formula  symmetry  theory  result
tetragonal Co₂Pd₂Pt  I4mm  PBEsol  ρ_calc 13.34 g/cm3; mean nearest-neighbor separation 2.543 Å; cell parameter a 2.663 Å; c 18.46 Å; mean bond length between the Pt site and its 12 nearest neighbours 2.688 Å
tetragonal MgGa₆Al  P4/mmm  r²SCAN  ρ_calc 5.587 g/cm3